First-principles data

When the hexagonal Ti(0001)/cubic HfRu(111) interface, fit 3 is calculated with r2SCAN+rVV10, the work of separation (WoS) is 5.00 J m-2, the shortest interatomic distance across the interface is 2.28 Å and the work function difference (Ti minus HfRu) is 0.319 eV.

When the cubic Ag(110)/cubic Sc$_4$C$_3$(110) interface is calculated with r2SCAN+rVV10, the shortest interatomic distance across the interface is 2.22 Å and the interface dipole is 1.80 eV.

We ran r2SCAN+rVV10 on the cubic ZnS(110)/cubic RuSi(110) interface and found that its work of separation (WoS) is 1.38 J m-2, its shortest interatomic distance across the interface is 2.18 Å and its interface dipole is -0.720 eV.

When tetragonal Mo$_5$Si$_3$(101) on top of orthorhombic FeP$_2$(010) is calculated with r2SCAN+rVV10 with HSE06 band edges (remark: this method failed a lab check: a barrier's change between two metals on one substrate), the electron barrier height is 0.314 eV and the hole barrier height is 1.30 eV.

We ran r2SCAN+rVV10 with HSE06 band edges on orthorhombic InGaN$_2$(100) [wurtzite (11-20)] on tetragonal BaSrTi$_2$O$_6$(110) [perovskite (100)] and found that its valence band offset ΔE$_v$ (positive if lower in BaSrTi$_2$O$_6$) is 1.24 eV and its conduction band offset ΔE$_c$ (positive if lower in BaSrTi$_2$O$_6$) is -0.475 eV.

When CdSe$_4$Zn$_3$ [P-43m] is calculated with r2SCAN meta-GGA, the magnetization M is 0.0 μ_B/atom.

When the cubic Pt(111)/monoclinic HgCdO$_2$(11-1) interface is calculated with r2SCAN+rVV10 (remark: this method failed a lab check: work of separation), the work of separation (WoS) is 1.57 J m-2.

We ran r2SCAN meta-GGA on GeNi$_2$Zr [P6$_3$/mmc] and found that its formation enthalpy is -0.6 eV atom⁻¹.

When a BaMg$_5$Sn$_2$(110) slab [Immm] is calculated with r2SCAN meta-GGA, the workfunction is 2.6 eV.

When tetragonal VNi$_3$(101) on top of cubic LaAlO$_3$(110) is calculated with r2SCAN+rVV10 with HSE06 band edges (remark: this method failed a lab check: a barrier's change between two metals on one substrate), the electron barrier height is 1.16 eV and the hole barrier height is 3.71 eV.

When a monoclinic double perovskite NbO$_6$Sr$_2$Y(11-1) slab is calculated with r2SCAN meta-GGA, the specific surface energy is 1.2 J m-2.

When the hexagonal Si$_3$N$_4$(11-20)/tetragonal Ba$_2$ZnN$_2$(110) interface is calculated with r2SCAN+rVV10, the work of separation (WoS) is 1.56 J m-2, the shortest interatomic distance across the interface is 1.67 Å and the interface dipole is 2.28 eV.